Calculated properties

compound	symmetry	functional	E_mix (ref. NiCu3 and NiAg3, both R-3m) [meV per atom]	Poisson's ratio (Voigt–Reuss–Hill average)	speed of sound (longitudinal, polycrystalline) [km s⁻¹]	v_t (polycrystal) [km s⁻¹]	θ_D from the mean sound velocity [K]
NiCu2Ag	P2/m	PBEsol	86.67	0.338	5.000	2.477	357.0